Calculated properties

compound; symmetry; functional; result; experiment
rocksalt calcium sulphide; -; r2SCAN+rVV10; "density 2.62 g/cm3; E_hull (compound itself excluded from the hull) -399 meV/atom; cohesive energy 5.13 eV/atom"; density 2.602 g/cm³ (oldhamite, at STP), cohesive energy 4.85 eV per atom (rock-salt)
intermetallic LuIn3; Pm-3m, #221; DFT-PBE; "density 8.79 g/cm3; E_hull (compound itself excluded from the hull) -45 meV/atom; cohesive energy 3.10 eV/atom; electronic DOS g(E_F) 0.52 per eV per atom"; -
hexagonal antiperovskite Ba3SbN; P63/mmc; DFT-r2SCAN; "density 5.46 g/cm3; E_hull (compound itself excluded from the hull) -135 meV/atom; cohesive energy 3.78 eV/atom"; -
magnesium aluminum chromium oxide (MgAlCrO4); Imma, #74; r2SCAN+U; "density 4.00 g/cm3; E_hull (compound itself excluded from the hull) 1 meV/atom"; -
scandium iron germanide (Sc3Fe4Ge4); Immm, #71; DFT-r2SCAN; "density 6.16 g/cm3; E_hull (compound itself excluded from the hull) 27 meV/atom; cohesive energy 4.70 eV/atom; electronic DOS g(E_F) 0.66 per eV per atom"; -
lanthanum gold selenide (LaAuSe2); P2/c, #13; DFT-PBEsol; "density 7.71 g/cm3; electronic DOS g(E_F) 0.11 per eV per atom"; -
calcium vanadium oxide (Ca2VO4); Cmce, #64; DFT-r2SCAN; "density 3.92 g/cm3; E_hull (compound itself excluded from the hull) 10 meV/atom; cohesive energy 5.96 eV/atom; electronic DOS g(E_F) 0.26 per eV per atom"; -
niobium cobalt silicide (NbCoSi); F-43m, #216; DFT-r2SCAN; "density 6.81 g/cm3; E_hull (compound itself excluded from the hull) 66 meV/atom; cohesive energy 5.90 eV/atom"; -
intermetallic BaPd2Ga; P63/mmc, #194; r2SCAN+rVV10; "density 7.51 g/cm3; E_hull (compound itself excluded from the hull) 32 meV/atom; cohesive energy 4.23 eV/atom; electronic DOS g(E_F) 0.47 per eV per atom"; -
intermetallic Sc2Ti2MnPt5; Cmcm, #63; DFT-r2SCAN; "density 11.99 g/cm3; E_hull (compound itself excluded from the hull) 59 meV/atom; cohesive energy 5.94 eV/atom; electronic DOS g(E_F) 0.52 per eV per atom"; -
technetium arsenide (TcAs); Pnma, #62; r2SCAN+rVV10; "density 9.48 g/cm3; cohesive energy 5.12 eV/atom; electronic DOS g(E_F) 0.88 per eV per atom"; -
cerium iron silicide (CeFeSi); P4/nmm, #129; DFT-r2SCAN; "density 6.58 g/cm3; E_hull (compound itself excluded from the hull) 22 meV/atom; cohesive energy 4.91 eV/atom; electronic DOS g(E_F) 0.92 per eV per atom"; -